According to AFQMC, MgS2 (R-3m) has a cohesive energy E$_{c}$ of 3.586 eV per atom.

At the AFQMC level, Rb$_{2}$Te$_{5}$ (C2/m, No. 12) shows a cohesive energy E$_{c}$ of 2.524 eV per atom.

According to AFQMC, NaInSe2 (P-3m1) has a cohesive energy E$_{c}$ of 3.220 eV per atom.

At the AFQMC level, AgBO$_{2}$ (C2/m, No. 12) shows a cohesive energy E$_{c}$ of 5.213 eV per atom.

At the AFQMC level, AlSCl (P$\bar{1}$, No. 2) shows a cohesive energy E$_{c}$ of 4.181 eV per atom.

According to AFQMC, CsPN$_{2}$ (Fd$\bar{3}$m, No. 227) has a cohesive energy E$_{c}$ of 3.986 eV per atom.

According to AFQMC, SnMgN$_{2}$ (I$\bar{4}$2d, No. 122) has a cohesive energy E$_{c}$ of 4.168 eV per atom.

According to AFQMC, Li$_{2}$NaN$_{9}$ (C2/m, No. 12) has a cohesive energy E$_{c}$ of 4.064 eV per atom.

At the AFQMC level, Be$_{3}$N$_{2}$ (P6$_{3}$/mmc, No. 194) shows a cohesive energy E$_{c}$ of 5.245 eV per atom.

At the AFQMC level, SiTeH$_{2}$ (Cm, No. 8) shows a cohesive energy E$_{c}$ of 2.778 eV per atom.

At the AFQMC level, B3 MgS shows a cohesive energy E$_{c}$ of 3.982 eV per atom. In experiments on MgS (Fm-3m), the cohesive energy is 739 kJ/mol (heats of formation).

At the AFQMC level, AlCsF$_{4}$ (P4/mmm, No. 123) shows a cohesive energy E$_{c}$ of 4.948 eV per atom.

At the AFQMC level, ordered AsSeI$_{0.5}$Br$_{0.5}$ (Pm, No. 6) shows a cohesive energy E$_{c}$ of 2.558 eV per atom.

At the AFQMC level, Sr$_{3}$SeTe$_{2}$ (Immm, No. 71) shows a cohesive energy E$_{c}$ of 4.183 eV per atom.

At the AFQMC level, MgO shows a cohesive energy E$_{c}$ of 5.183 eV per atom. Experiment gives MgO (Fm-3m) a cohesive energy of 5.14 eV per atom.

According to AFQMC, AsSeBr (P2$_{1}$/m, No. 11) has a cohesive energy E$_{c}$ of 2.610 eV per atom.

According to AFQMC, ordered Si$_{0.25}$Ge$_{0.75}$N (Pm, No. 6) has a cohesive energy E$_{c}$ of 4.794 eV per atom.

At the AFQMC level, 2H-AlP shows a cohesive energy E$_{c}$ of 4.313 eV per atom. Experimentally, AlP (F-43m) has a cohesive energy of 197.6 kcal/mol (atomization energy per formula unit).

At the AFQMC level, ordered Ge$_{0.5}$Sn$_{0.5}$S (Amm2, No. 38) shows a cohesive energy E$_{c}$ of 3.681 eV per atom.

At the AFQMC level, ordered CdS$_{0.5}$Te$_{0.5}$ (P3m1, No. 156) shows a cohesive energy E$_{c}$ of 2.523 eV per atom.

At the AFQMC level, LiHSe (Ama2, No. 40) shows a cohesive energy E$_{c}$ of 2.966 eV per atom.

According to AFQMC, LiBO$_{2}$ (C2/c, No. 15) has a cohesive energy E$_{c}$ of 5.801 eV per atom.

At the AFQMC level, AgLiB$_{2}$S$_{4}$ (I$\bar{4}$, No. 82) shows a cohesive energy E$_{c}$ of 4.242 eV per atom.

At the AFQMC level, Al$_{2}$CdO$_{4}$ (P$\bar{4}$2m, No. 111) shows a cohesive energy E$_{c}$ of 5.356 eV per atom.

According to AFQMC, AlCdPSe (R3m, No. 160) has a cohesive energy E$_{c}$ of 3.404 eV per atom.

At the AFQMC level, Na2GeN2 (I4/mmm) shows a cohesive energy E$_{c}$ of 3.125 eV per atom.

According to AFQMC, H$_{3}$OBr (R3m, No. 160) has a cohesive energy E$_{c}$ of 3.063 eV per atom.

At the AFQMC level, AlPSiS (P3m1, No. 156) shows a cohesive energy E$_{c}$ of 4.352 eV per atom.

At the AFQMC level, AsPO2F2 (P1) shows a cohesive energy E$_{c}$ of 4.147 eV per atom.

At the AFQMC level, KSeBiS (Cm, No. 8) shows a cohesive energy E$_{c}$ of 3.041 eV per atom.

At the AFQMC level, MgP2O6 (P-31m) shows a cohesive energy E$_{c}$ of 5.225 eV per atom.

At the AFQMC level, ordered SnSe$_{0.5}$S$_{0.5}$ (Pm, No. 6) shows a cohesive energy E$_{c}$ of 3.609 eV per atom.